| Compound | Space group | System | Method | Remark | Result | lab value |
|---|---|---|---|---|---|---|
| NbW2C3 | P-6m2 | P3m1 order with 33% unlike pairs | DFT (PBEsol) | doubtful: the cells may differ in a second way, such as a distortion that only some of them made, so their differences needn't come from the stated change | relative energy vs. the P3m1 ordering with 17% heteroatomic pairs -450.8 meV atom⁻¹ | - |
| AgAl$_4$Cu | P4/mmm | - | SevenNet-l3i5 (machine-learned potential) | without LO-TO splitting | highest-frequency Γ mode without LO–TO splitting 308 cm-1 | - |
| SiTi | I-4m2 | - | DFT (PBE) | - | cell volume per atom 16.0 Å³ per atom | - |
| N$_3$Nb$_2$Ta | Cm | -0.75% axial strain in the [010] direction | DFT (PBEsol) | - | cell volume per atom 10.6 Å³ per atom | - |
| GaPb | C2/m | at the lattice parameters of AlPb | PBE+D3 | - | DOS near E$_F$ (about ±0.2 eV) 0.411 states/eV per atom; mean carrier speed at the Fermi energy 11.13 10⁵ m/s | - |
| NiAs-type vanadium(II) sulfide | P6$_3$/mmc | - | SCAN | - | DOS near E$_F$ (about ±0.2 eV) 0.729 states/eV per atom; mean carrier speed at the Fermi energy 3.532 10⁵ m/s | - |
| KBi2 | Fd-3m | - | DFT (PBEsol) | - | a 9.451 Å; calculated density 7.193 g/cm3; average nearest-neighbour interatomic distance 3.534 Å | a = 9.501 Å (C15) |
| Co$_6$GeSiTa | P$\bar{6}$ | - | MACE-MPA-0 (machine-learned potential) | - | cell volume per atom 11.8 Å³ per atom | - |
| HfTe2 | P-3m1 | - | DFT-LDA | - | DOS near E$_F$ (about ±0.2 eV) 0.305 states/eV per atom; mean carrier speed at the Fermi energy 5.536 10⁵ m/s; shear modulus (VRH average) 27.64 GPa; isotropic Young's modulus in the Voigt–Reuss–Hill (VRH) scheme 66.86 GPa; elastic tensor component C$_{11}$ 88.09 GPa; elastic tensor component C$_{12}$ 18.83 GPa | - |
| C$_2$Na$_2$Pt | P$\bar{3}$m1 | - | HSE06@PBE | - | calculated min. direct gap 1.080 eV | - |
| Ni$_2$Rh | P$\bar{3}$m1 | - | MACE-MPA-0 (machine-learned potential) | - | lowest zone-center optical phonon frequency (negative if imaginary) 107.9 cm-1 | - |
| alpha-Zr | P63/mmc | +3.38% shear strain between [0001] and [1-100] | EAM (force field) | without LO-TO splitting | highest-frequency Γ mode without LO–TO splitting 172 cm-1 | - |
| PbS$_2$Zn | P3m1 | - | rVV10 | - | calculated min. direct gap 1.462 eV | - |
| AlAuB$_7$Ir$_3$ | Pm | - | PET-OMat-S (machine-learned potential) | - | ΔE$_f$ 0.07 eV per atom | - |
| rock salt lanthanum monosulphide | - | - | DFT (PBE) | - | DOS near E$_F$ (about ±0.2 eV) 0.586 states/eV per atom; mean carrier speed at the Fermi energy 6.808 10⁵ m/s; shear modulus (VRH average) 40.72 GPa; isotropic Young's modulus in the Voigt–Reuss–Hill (VRH) scheme 104.6 GPa; elastic tensor component C$_{11}$ 192.3 GPa; elastic tensor component C$_{12}$ 24.96 GPa | - |
| CHf$_6$N$_5$ | C2/m | +0.8% axial strain in the [100] direction | r2SCAN meta-GGA | - | a 14.11 Å; cell parameter along the b axis 3.200 Å; lattice constant c 6.401 Å; calculated density 13.63 g/cm3; average nearest-neighbour interatomic distance 2.247 Å; min. Hf–1NN distance 2.235 Å | - |
| HfSi4C3Ge2 | P3m1 | - | DFT (PBEsol) | - | calculated density 5.713 g/cm3; average nearest-neighbour interatomic distance 2.077 Å; a 3.099 Å; lattice constant c 16.50 Å; mean Hf-site bond distance (CN = 10) 2.970 Å | - |
| hafnium(IV) oxide | Pa$\bar{3}$ | - | DFT (PBE) | doubtful | average nearest-neighbour interatomic distance 2.121 Å | - |
| BaO$_2$Sn | P4mm | at the lattice parameters of PbSnO$_2$ | HSE06@PBE | - | calculated band-gap energy 1.87 eV | - |
| In3GaSe2S2 | P3m1 | - | DFT-LDA | doubtful: it includes the strain energy of another functional's geometry | ΔE$_f$ -0.53 eV per atom | - |
| GaGe$_2$S$_5$Sb | P3m1 | - | DFT-LDA | doubtful: the gap is so narrow that the bands may be inverted | reciprocal of the direction-averaged inverse hole effective mass 0.632 m₀ | - |
| BaCaOSe | P4/mmm | - | DFT (PBE) | - | cell volume per atom 25.6 Å³ per atom | - |
| barium ferroniobate | P4/mmm | - | r2SCAN meta-GGA | not the ground state | DOS near E$_F$ (about ±0.2 eV) 0.133 states/eV per atom; spin polarization around the Fermi energy -47.34 %; maximum local spin moment 3.998 μ_B | - |
| NiO$_3$Sb | P4mm | - | DFT-LDA | - | calculated band-gap energy 0.00 eV | - |